Q: What does r2SCAN give for the (100) HfGeSe surface (P4/nmm) (11.1 Å film)?
A: The surface energy is 1.27 J/m².

Q: What does r2SCAN give for the (112̄0) anti-CdCl2-type Cs₂O surface (8.3 Å film)?
A: The surface energy is 0.22 J/m².

Q: What does HSE12s give for the (001) BaRh₄Sn₆ surface (I4̄2m) (4.8 Å film) (remark: doubtful: it includes the strain energy of another functional's geometry)?
A: The surface energy is 1.06 J/m².

Q: What does PBEsol give for the (101̄0) Mg₃Pt₂PdGa₃ surface (P6̄2m) (6.0 Å film)?
A: The surface energy is 1.39 J/m².